Calculated properties

| Compound | Space group | Case | Functional | Remark | Result |
|---|---|---|---|---|---|
| Mn$_{2}$CoNi | I-4m2, #119 | - | r2SCAN | doubtful: it relaxed to a cell whose proportions differ from the given one's by over 8% | density of states within about 0.2 eV of the Fermi energy 0.795 states/eV per atom; average Fermi velocity 3.346 10⁵ m/s; spin polarization around the Fermi energy -52.04 %; maximum spin magnetic moment on a single atom 3.670 Bohr magnetons |
| CaVB$_{4}$ | P6/mmm, #191 | neutral calcium-site vacancy, simulation box of 24 atoms | r2SCAN | - | density of states within about 0.4 eV of the Fermi energy 0.260 states/eV per atom |
| alpha-molybdenum diboride | P6/mmm, #191 | - | r2SCAN+D3(BJ) | - | density of states within about 0.4 eV of the Fermi energy 0.463 states/eV per atom |
| RuSn$_{2}$ | I4/mcm, #140 | osmium dopant on a ruthenium site, x_Os = 25% | rSCAN | - | density of states within about 0.4 eV of the Fermi energy 0.605 states/eV per atom |
| NaAgIn2Te4 | I-4 | K substituting for Na, 1 in 4 | DD-PBE0 | - | calculated maximum gap around the Fermi energy 1.305 eV; calculated HOMO-LUMO energy gap ΔE$_{HL}$ 1.305 eV |
| CaBi$_{2}$O$_{4}$ | C2/m, #12 | - | SevenNet-l3i5 (machine-learned potential) | - | shear modulus (VRH average) 25.61 GPa; VRH Young's modulus 65.46 GPa; Poisson's ratio (Hill) 0.278; longitudinal acoustic velocity (polycrystalline average) 3.476 km/s; transverse acoustic velocity v$_{T}$ in polycrystalline form 1.929 km/s; Debye temperature (elastic) 244.1 K |
| AuAgIn$_{4}$ | P4/mmm, #123 | (101) slab, 3.8 Å slab | r2SCAN | - | γ$_{surf}$ 0.56 J/m^2 |
| BeCdSnSiP$_{4}$ | I-4, #82 | - | PET-OMat-S+D3(BJ) (machine-learned potential) | - | volume per atom 20.3 A^3/atom |
| FeSi-type PdAl | - | silver dopant on a palladium site, substitution level 1/16 | r2SCAN | - | density of states within about 0.4 eV of the Fermi energy 0.213 states/eV per atom |
| Mg2Cd3Se2Te3 | Imm2 | (010) surface, 6.7 Å film | HSE06 | - | conduction band minimum below the vacuum level 3.66 eV |
| LaRhGa$_{3}$ | I4mm, #107 | (100) slab, 4.3 Å slab | r2SCAN+SOC | - | density of states within about 0.2 eV of the Fermi energy 0.961 states/eV per atom |
| YLu$_{3}$S$_{3}$O$_{4}$ | Amm2, #38 | - | SCAN | doubtful: it includes the strain energy of another functional's geometry | ΔH$_{f}$ -3.15 eV/atom |